{"formula": "B2 Se4 Sr1", "sg": "Cc", "xc": "DFT-HSE06", "theoretical energy gap [eV]": 3.0}